| Formula | Space group | System | Method | Result |
|---|---|---|---|---|
| Na<sub>3</sub>PS<sub>4</sub> | I-43m, cubic | - | DFT-PBEsol | lowest optical phonon frequency at Γ (imaginary shown as negative) 75.77 cm⁻¹; average high-frequency dielectric constant 4.375; n<sub>avg</sub> (long-wavelength limit, mean over directions) 2.092; n<sub>e</sub> − n<sub>o</sub> 0.000 |
| Ta<sub>2</sub>HfCaO<sub>8</sub> | P2, monoclinic | -1.6% uniaxial deformation along [001] | optB88-vdW | strain energy per atom 1.905 meV atom⁻¹; tension-positive uniaxial stress -3.017 GPa |